Simulation summary

Crystal, Case, Theory, Result
transition state (TS) of the gas-phase silylation Ta(N(CH3)2)5 + SiH2Cl2 → Ta(N(CH3)2)4(SiHCl2) + HN(CH3)2, "singlet path, step 1 of 2", ωB97X-D3(BJ), separation of the hydrogen and nitrogen atoms between which the reaction forms a bond 1.34 angstrom; hydrogen-nitrogen bond order from Mayer analysis for the bond that the reaction forms 0.31
reactant complex of the gas-phase reaction MoCp2 + cyclo[NHSiH2NHSiH2] → MoH(cyclo[NSiH2NHSiH2])Cp2, triplet; second reactant: a molecular model of a silazane ring of two Si; surface modeled: silicon nitride, ωB97X-D3(BJ), H–N separation for the bond that undergoes scission in the reaction 1.00 angstrom; H-N MBO (bond broken on reaction) 0.94; separation of the molybdenum and hydrogen atoms between which the reaction forms a bond 3.19 angstrom; molybdenum-hydrogen bond order from Mayer analysis for the bond that the reaction forms 0.02; separation of the molybdenum and nitrogen atoms between which the reaction forms a bond 3.79 angstrom; molybdenum-nitrogen bond order from Mayer analysis for the bond that the reaction forms 0.00
"precursor complex for gas-phase protolysis, Zr(N(CH3)2)4 + N2H4 → Zr(N(CH3)2)3(NH2NH) + HN(CH3)2", singlet, ωB97X-D3(BJ), separation of the hydrogen and nitrogen atoms between which the reaction forms a bond 2.24 angstrom; hydrogen-nitrogen bond order from Mayer analysis for the bond that the reaction forms 0.00
product complex formed when Sc(N(CH3)2)3 is protonolyzed by HBr in the gas phase to Sc(N(CH3)2)2Br and HN(CH3)2, singlet, ωB97X-D3(BJ), separation of the hydrogen and nitrogen atoms between which the reaction forms a bond 1.02 angstrom; hydrogen-nitrogen bond order from Mayer analysis for the bond that the reaction forms 0.94
the reactant complex of the gas-phase silylation Ti(N(CH3)2)4 + SiH2Cl2 → Ti(N(CH3)2)3(SiHCl2) + HN(CH3)2, singlet, ωB97X-D3(BJ), separation of the hydrogen and nitrogen atoms between which the reaction forms a bond 2.43 angstrom; hydrogen-nitrogen bond order from Mayer analysis for the bond that the reaction forms 0.00
product complex of the gas-phase protolysis Hf(N(CH3)2)3Cp + HI → Hf(N(CH3)2)2CpI + HN(CH3)2, singlet, ωB97X-D3(BJ), separation of the hydrogen and nitrogen atoms between which the reaction forms a bond 1.02 angstrom; hydrogen-nitrogen bond order from Mayer analysis for the bond that the reaction forms 0.93